Simulation summary

When SrCa₃Si₈ (space group C222) is calculated with PBEsol, the mixing energy relative to SrSi₂ and CaSi₂ in the I41/amd structure is 3.892 meV/atom.
We ran PBEsol on Sr₃CaSi₈ (space group C222) and found that its mixing energy relative to SrSi₂ and CaSi₂ in the I41/amd structure is 3.851 meV/atom.